Computed values

Q: What does PBEsol give for ordered IrSi1.5Ge0.5 (Pm)?
A: The mean density of states in a window of roughly ±0.4 eV centred on EF is 0.352 states/eV per atom, the GH is 79.92 GPa, the polycrystalline Young's modulus (Hill) is 208.1 GPa, the largest normal-mode wavenumber at the simulation cell's Brillouin-zone center is 454.6 cm⁻¹, the mixing energy relative to IrGe2 and IrSi2 in the Pnnm structure is -2.781 meV per atom and the ν_VRH is 0.302.